Calculated properties

rSCAN gives CdPt6Fe (P4/mmm) a density of states within about 0.2 eV of the Fermi level of 0.691 states/eV per atom, a spin polarisation near the Fermi level of 3.86 % and a largest spin moment on one atom of 3.468 μB.

PBEsol predicts that Ni3CoFe2Re4 (P4mm) has a density of states within about 0.2 eV of the Fermi level of 1.057 states/eV per atom, a spin polarisation near the Fermi level of -6.25 % and a largest spin moment on one atom of 1.995 μB.

PBEsol gives D019 WCo3 (P63/mmc) (+2.4% biaxial strain in the (0001) plane, other dimensions held) a density of states within about 0.2 eV of the Fermi level of 0.724 states/eV per atom, a spin polarisation near the Fermi level of -13.10 %, a largest spin moment on one atom of 0.358 μB and a mean in-plane stress, positive in tension of 15.54 GPa.

vdW-DF2 gives Sc4PtZnAlGa (R3m) a density of states within about 0.2 eV of the Fermi level of 0.597 states/eV per atom.

HSE06 predicts that PbCuNd (P6_3/mmc) (remark: not the ground state) has a density of states within about 0.2 eV of the Fermi level of 0.181 states/eV per atom, a spin polarisation near the Fermi level of 38.17 % and a largest spin moment on one atom of 3.066 μB.

r2SCAN predicts that Ga3AgSr (I4mm) has a density of states within about 0.2 eV of the Fermi level of 0.325 states/eV per atom.

WC predicts that PbGaYSi (P4/mmm) has a density of states within about 0.2 eV of the Fermi level of 0.475 states/eV per atom.

SOGGA gives AlGa2ZnBa (I-4m2) a density of states within about 0.2 eV of the Fermi level of 0.324 states/eV per atom.

PBEsol predicts that LiAu8 (I4/mmm) has a density of states within about 0.2 eV of the Fermi level of 0.275 states/eV per atom, a shear modulus (Hill average) of 27.45 GPa, a Young's modulus (Hill average) of 77.74 GPa, an elastic constant C11 of 198.0 GPa, an elastic constant C12 of 126.8 GPa and an elastic constant C13 of 142.5 GPa.

PBEsol gives Al2Ga3Zr3 (Pmmm) ((100) in-plane biaxial strain of +1.5%, no out-of-plane cell relaxation) a density of states within about 0.2 eV of the Fermi level of 0.508 states/eV per atom, an energy relative to the unstrained cell of 5.807 meV/atom and a mean in-plane stress, positive in tension of 3.312 GPa.

SCAN gives Au2CuIn (P4/mmm) (on the lattice of Ni2CuIn) a density of states within about 0.2 eV of the Fermi level of 0.234 states/eV per atom.

r2SCAN predicts that Al5CuPtAg (P4mm) (ε_[001] = -0.75%, uniaxial) has a density of states within about 0.2 eV of the Fermi level of 0.276 states/eV per atom, an energy relative to the unstrained cell of 0.323 meV/atom and a uniaxial stress, positive in tension of -1.077 GPa.

PBEsol predicts that AlB2 (P6/mmm) (ε_[11-20] = +1%, uniaxial) has a density of states within about 0.2 eV of the Fermi level of 0.124 states/eV per atom, an energy relative to the unstrained cell of 1.512 meV/atom and a uniaxial stress, positive in tension of 5.498 GPa.

r2SCAN predicts that CoGaF6 (R-3) (at 5 GPa) has a density of states within about 0.2 eV of the Fermi level of 0.630 states/eV per atom, a spin polarisation near the Fermi level of -100 % and a largest spin moment on one atom of 3.242 μB.

r2SCAN gives A15 V3Ge a density of states within about 0.2 eV of the Fermi level of 1.413 states/eV per atom.

LDA (VWN) gives gamma-AlTi (+1.5% [110]/[001] shear strain) a density of states within about 0.2 eV of the Fermi level of 0.939 states/eV per atom and a mean Fermi velocity of 3.585 10⁵ m/s.

HSE06 predicts that IrLa2Ba (R-3m) (biaxially strained by -1% in the (0001) plane) has a density of states within about 0.2 eV of the Fermi level of 0.780 states/eV per atom, a mean Fermi velocity of 3.550 10⁵ m/s, an energy relative to the unstrained cell of 1.747 meV/atom and a mean in-plane stress, positive in tension of -0.648 GPa.

r2SCAN predicts that PdRhTi6 (Pm-3) (remark: doubtful: the average over energy may be far from the value at the Fermi level itself, and can even change the other way) has a density of states within about 0.2 eV of the Fermi level of 1.373 states/eV per atom.

optPBE-vdW gives Al3GaMn (Imma) ((001) in-plane biaxial strain of +1.5%, no out-of-plane cell relaxation) a density of states within about 0.2 eV of the Fermi level of 0.414 states/eV per atom, a spin polarisation near the Fermi level of 0.93 % and a largest spin moment on one atom of 0.699 μB.

SOGGA predicts that HgZr4 (C2/m) has a density of states within about 0.2 eV of the Fermi level of 1.042 states/eV per atom.

PBEsol gives Pd6SbTe2 (I4mm) (biaxially strained by -1% in the (001) plane) a density of states within about 0.2 eV of the Fermi level of 0.627 states/eV per atom, an energy relative to the unstrained cell of 1.362 meV/atom and a mean in-plane stress, positive in tension of -0.914 GPa.

PBEsol predicts that Nb2C (P-3m1) (+1% biaxial strain in the (11-20) plane) has a density of states within about 0.2 eV of the Fermi level of 0.483 states/eV per atom, a mean Fermi velocity of 2.833 10⁵ m/s, an energy relative to the unstrained cell of 3.852 meV/atom and a mean in-plane stress, positive in tension of 4.480 GPa.

r2SCAN gives WC-type NbN (P-6m2) (+3% [11-20]/[1-100] shear strain) a density of states within about 0.2 eV of the Fermi level of 0.079 states/eV per atom, an energy relative to the unstrained cell of 6.065 meV/atom and a shear stress of 6.026 GPa.

optB88-vdW predicts that Mo3Cr (Fm-3m) (at 5 GPa) has a density of states within about 0.2 eV of the Fermi level of 0.607 states/eV per atom, a shear modulus (Hill average) of 116.6 GPa, a Young's modulus (Hill average) of 306.4 GPa, an elastic constant C11 of 482.8 GPa, an elastic constant C12 of 171.2 GPa and an elastic constant C44 of 95.83 GPa.